Calculated properties

[LAK on r2SCAN geometries] amorphous In-Ga-Zn oxide (In:Ga:Zn = 2:1:2), Zn atom (bonded to 4 O at 1.93 to 2.03 Å) (the higher in coupling of 2 such), defect-free, quenched sample 6 (remark: such values missed their lab check; a learned potential made the glass): ⁶⁷Zn NQCC (C_Q) = 18.9 MHz